First-principles data

1. gallium monoarsenide, Ta at an interstitial site, charge +2, spin 3/2, about Td symmetry, nucleus: As with 4 Ga at 2.45 to 2.46 Å, 6.34 Å from the atom with the most spin, mean of 24 alike: r2SCAN on HSE06 geometries (remark: the isotropic part lacks core polarization; in a test radical the isotropic part was over 25% off the all-electron value) isotropic ⁷⁵As hyperfine coupling a 2.33 MHz, axial ⁷⁵As hyperfine coupling b (A∥ = a + 2b) 0.42 MHz